Q: What does r2SCAN+rVV10 give for the reaction Si-Si + HBr → Si-Br + H-Si of one molecule with one Si-Si bond in a-SiOₓ (x = 1.75, Si$_{40}$O$_{70}$ model) (at one 2.32 Å bond picked for a low transition state, with the attacked Si bonded to 3 O and 1 Si, and the leaving Si to 3 O and 1 Si at angles of 104°, 114° and 115° to the bond, in the product) (remark: the glass is a bond-switching model; other bonds change too)?
A: The partial charge of the attacked silicon from Bader analysis is 3.08 e, the Bader charge on the leaving Si atom is 3.16 e, the net atomic charge of the molecule's Br from Bader analysis is -0.64 e and the QTAIM charge of the transferred H atom is -0.75 e.

Task: estimate the LAK on r2SCAN geometries result for an In atom (bonded to 6 O; to 5 O without the defect; 3.56 Å from the defect) at an O vacancy holding one H (charge +1; as H on metal; the missing O was bonded to 3 In and 1 Zn; nearest metals In at 2.0 Å, In at 2.3 Å, Zn at 2.6 Å, In at 2.7 Å and In at 3.6 Å) in amorphous ternary oxide containing indium and zinc in a mole ratio of 1 to 3 (remark: such values missed their lab check, which had only other elements; a learned potential made the glass).
Answer: indium-115 quadrupolar coupling C_Q -217 MHz

Q: What does DD-PBE0 on HSE06 geometries give for Co on Zr's site in monoclinic ZrO2 [P21/c] (charge +1, spin 2, about C1 symmetry, nucleus: O with 1 Co at 1.73 Å and 2 Zr at 2.25 to 2.26 Å, 1.73 Å from the atom with the most spin) (remark: a lower, rearranged state exists; the ground state is unsure)?
A: The ¹⁷O isotropic hyperfine coupling constant is -10.8 MHz, the axial component of the ¹⁷O hyperfine tensor, (A∥ − A$_{iso}$)/2 is -8.35 MHz, the e²qQ/h for ¹⁷O is -3.86 MHz and the local spin population from Voronoi analysis is 0.356 electrons.

Q: What does r²SCAN give for the silicon-vacancy pair (Si$_{Ga}$–V$_{Ga}$) in wurtzite gallium mononitride (charge 0, C1 symmetry, local vibrational mode: the 6th highest of 7, in a phonon gap) (remark: its lab check passed, but had no case like this; the ground state's spin is unsure)?
A: The harmonic wavenumber ν̃ is 412 cm-1 and the wavenumber ν̃ in the harmonic approximation (Si-30 replacing Si-28 on the defect's Si site) is 406 cm-1.

Task: estimate the ωB97X-D3(BJ) result for gaseous NiMe2(cod) (name: (1,5-cyclooctadiene)dimethylnickel).
Answer: shortest centre–ligand Ni–C bond distance 1.925 Å, max. central atom-ligand distance d(Ni-C) 2.205 Å, angle between two Ni–C bonds 84 deg and C-Ni-cod angle 138 degrees

Q: What does r²SCAN give for a Ti atom (bonded to 5 N at 1.92 to 2.14 Å; 2.2 Å from the defect's centre; 0.3 Å into the electrode from the electrode's outer plane) at an O vacancy (1.9 Å into the amorphous ZrO2 from the electrode's outer plane) in a stack of amorphous ZrO2 between TiN(001) electrodes with 5.2 more O per nm² (remark: one small model of the interface; a lower structure may be missing)?
A: The Ti Bader charge (ground state) is 1.86 e.

Q: What does r2SCAN+rVV10 give for a surface Si atom (bonded to 2 Si and Ge, and to O of the adsorbate; 0.7 Å below the adsorbate-free surface's top heavy atom) beside intact adsorbed H2O2 on bare Si0.5Ge0.5(100), with buckled dimers (p(2×2)) (coverage 0.82 per nm²) (remark: one random arrangement of the alloy; at best metastable, as a reacted form is lower)?
A: The d(Si–Si) is 2.36 Å, the Si–Ge bond length is 2.49 Å and the d(Si–O_ads) is 1.92 Å.

Q: What does one-shot HSE06 on r2SCAN+rVV10 orbitals and geometries give for a free-standing rutile (P42/mnm) SnO$_2$(110) slab with 6 cation layers (2×1 supercell, non-passivated, 2 Al_Sn and 1 V_O in each 43 Å² cell, dopants placed in the interior (middle) layers) (remark: not checked against measurements; the k-mesh can miss a band edge)?
A: The depth of the valence band maximum below the higher of the two surface vacuum levels is 8.63 eV, the ionization energy of the surface with the lower vacuum level is 8.55 eV, the E$_{EA}$ on the high-vacuum-level side of the film is 6.25 eV, the EA (lower-vacuum-level face) is 6.17 eV and the calculated band gap (counting any surface states) is 2.38 eV.